Computed values

compound, space group, system, functional, remark, result
pyrochlore Y2Hf2O7, Fd-3m, -, r2SCAN0, without LO-TO splitting, highest zone-center phonon frequency 824 cm⁻¹
Sc3SiS2, Immm, (105) surface, GGA-PBEsol, -, work function 3.39 eV
InCd2CuS4, "I-42m, #121", -, GGA-PBEsol, -, computed least direct gap 0.25 eV
perovskite RhBiO3, -, -, "strained cells' levels (r2SCAN, without spin-orbit coupling)", -, holes' deformation potential 2.4 eV